First-principles data

r²SCAN predicts that tetragonal Ag1 Cu1 Pd2 [#123] has an avg. Bader vol. (Pd) of 16.0 Å3, an avg. Bader vol. (Cu) of 10.9 Å3 and an avg. Bader vol. (Ag) of 15.6 Å3.
r2SCAN+rVV10 gives monoclinic Ag1 Br5 Rb1 Sc1 [#15] an avg. Bader vol. (Rb) of 28.9 Å3, an avg. Bader vol. (Ag) of 24.9 Å3, an avg. Bader vol. (Sc) of 10.4 Å3 and an avg. Bader vol. (Br) of 38.1 Å3.
r²SCAN gives orthorhombic Y1 Zr2 [#63] an elastic shear modulus of 29.7 GPa, a tensile modulus of 77.6 GPa, a ν of 0.31, a volumetric mass density of 5.73 g/cm^3, a bulk modulus of elasticity of 63.8 GPa and a universal anisotropy factor AU of 1.0.
r2SCAN + spin-orbit coupling predicts that Ca3Al2Ge3O12 garnet has a valence-band spin splitting Δv of 0.00 meV, a spin-splitting parameter α of the valence band of 0.00 eV Å, a conduction-band spin splitting Δc of 0.00 meV and a CB spin-splitting coefficient α of 0.00 eV Å.
r²SCAN predicts that Y2Zr2O7 [P21] has an avg. Bader vol. (Y) of 12.6 Å3, an avg. Bader vol. (Zr) of 10.2 Å3 and an avg. Bader vol. (O) of 14.2 Å3.
r2SCAN+U gives monoclinic Ce1 Li1 O12 P4 [#15] a ΔEf of -2.8 eV per atom.
r²SCAN predicts that monoclinic Ga1 Sn2 Sr2 [#12] has a number of electrons in occupied 4s states per Ga atom of 1.3, a barycentre of the filled part of the Ga 4s band referenced to the Fermi energy of -6.69 eV, a number of electrons in occupied 4p states per Ga atom of 2.3, a barycentre of the filled part of the Ga 4p band referenced to the Fermi energy of -3.29 eV, a number of electrons in occupied 5s states per Sn atom of 1.5 and a barycentre of the filled part of the Sn 5s band referenced to the Fermi energy of -7.32 eV.
r²SCAN gives orthorhombic Cs1 F4 Sb1 [#55] a m*h,∥c of 2.5 m_0.